First-principles data

HISS gives AgLaYAl [F-43m] a C44 of 38.77 GPa, a ν (Hill average) of 0.279, a polycrystalline longitudinal elastic wave velocity vl of 4.222 km/s, a transverse wave speed cT in a polycrystalline solid of 2.336 km/s and a Debye temperature from elastic constants of 259.5 K.